DFT results

clean Si(100)-p(2×2) asymmetric-dimer surface after addition of 10.2 Cl/nm², one impact of a neutral 15 eV Ar atom, incident along the normal, aimed at a point 0.1 Å from the highest Si atom, on a line that passes 1.85 Å from Cl 1.0 Å above the top and 0.10 Å from Si at the top, slab at 0 K | PBEsol on r2SCAN geometries (remark: not checked against measurements; one trajectory, not a mean) | energy of the relaxed post-impact slab and all outgoing species at rest, relative to the initial slab plus the isolated projectile: 2.56 eV
GaN(0001) at an Cl coverage of 3/4 relative to the outermost Ga atoms, one impact of a neutral 35 eV Ar atom, incident along the normal, aimed at a point 0.1 Å from the middle of the widest gap between the top atoms, on a line that passes 0.89 Å from Ga 0.1 Å below the top and 0.96 Å from N 0.7 Å below the top, slab at 0 K | RPBE on r2SCAN geometries (remark: not checked against measurements; a longer run might end differently; one trajectory, not a mean; too near zero to tell its sign) | energy of the relaxed post-impact slab and all outgoing species at rest, relative to the initial slab plus the isolated projectile: 0.01 eV
clean Ge(100)-p(2×2) with buckled dimers, one impact of a neutral 25 eV Ar atom, incident along the normal, on a line that passes 0.78 Å from Ge 3.0 Å below the top and 1.28 Å from Ge 4.4 Å below the top, slab at 0 K | PBEsol on r2SCAN geometries (remark: not checked against measurements; not converged with the k-mesh; one trajectory, not a mean) | energy of the relaxed post-impact slab and all outgoing species at rest, relative to the initial slab plus the isolated projectile: 1.71 eV
bare Cu(111), one impact of a neutral 5 eV F atom, incident along the normal, on a line that passes 0.71 Å from Cu at the top and 1.90 Å from Cu at the top, slab at 0 K | r2SCAN+rVV10 on r2SCAN geometries (remark: not checked against measurements; a longer run might end differently; one trajectory, not a mean) | net energy change after the F impact: relaxed slab with the F plus whatever left it at rest, minus pristine slab plus free F: -3.93 eV